crystal  space group  system  theory  remark  initial-state chemical shift of the hafnium 4f binding energy for one atom 3.0 Å from the centre of the defect, referenced to the perfect lattice [eV]
HfZrO$_{4}$  Pc, no. 7  $\mathrm{F_{O}}$-$\mathrm{La_{Hf}}$, polar orthorhombic phase, Hf and Zr in alternate (001) planes, charge 0, on the O site with 2 Hf at 2.04 to 2.13 Å and 1 Zr at 2.17 Å  DFT-r2SCAN  such values missed their lab check, which had only other elements; the frozen core may make Hf's shifts 10 to 20% too large  0.26